Within rev-vdW-DF2, Ru(acac)2(CO)2 adsorbed on Ru(10-15) (acac: acetylacetonate) (remark: this method missed its lab check; some starts fell apart, so it may be short-lived) is found to have an adsorption energy (negative if bound) of -3.37 eV and a formation energy (against Ru(s), CH4(g), H2O(g) and H2(g)) of 11.04 eV. P substituting for Al at the coincidence interface of NiAl(110) with Ru(0001) (one solute atom per 0.93 nm², matched at 8:15 surface cells, rotated by 30°, Ru strained by -0.2% and -2.2%) was studied in r2SCAN (remark: this method missed its lab check; an idealized interface, with no sites tried inside the Ru; the conductor would break within itself first), where its Rice-Wang change in the work of separation per solute atom (negative if embrittling) (solute on the Ru fracture surface) equals -0.02 eV and its change in the work of separation per area (solute on the Ru fracture surface) equals 0.00 J/m². Within r2SCAN+rVV10, tetragonal ZrO$_{2}$:Ti (P42/nmc, Ti at 12.5% of cations) (in-plane cell vectors of the polar phase's (111) plane scaled by +2% biaxial strain, own orientation of lowest energy, one special quasi-random Zr$_{28}$Ti$_{4}$O$_{64}$ cell) (remark: the tetragonal cell is distorted, and is tetragonal only on average) is found to have a density of 5.759 g/cm³ and an effective polar phonon frequency of 176 cm-1. Within r2SCAN on r2SCAN+rVV10 geometries, the reaction Si-CH3 + HF → Si-F + CH4 of one molecule with one Si-CH3 bond in carbon-doped oxide (SiCOH) with two CH3 for every three Si (amorphous Si$_{27}$C$_{18}$O$_{45}$H$_{54}$ model) (site selected as typical, Si–C distance 1.84 Å, first shell of 3 O and 1 C for the attacked Si, 3 H and 1 Si for the leaving C, Si–C–neighbor angles 110°, 111°, 111°) (remark: not checked against measurements; the glass is a bond-switching model) is found to have an energy of the molecule beside the bond before it reacts (relative to the free gas and the empty glass) of -0.35 eV.